Calculated properties

Q: What does DFT-HSE06 give for Ba4Sc2TaSnO12 (I4/mmm)?
A: The mean density of states in a window of roughly ±0.4 eV centred on E<sub>F</sub> is 0.413 states/eV per atom and the mixing enthalpy with respect to P4/mmm Ba<sub>2</sub>ScSnO<sub>6</sub> and P4/mmm Ba<sub>2</sub>ScTaO<sub>6</sub> is -19.90 meV/atom.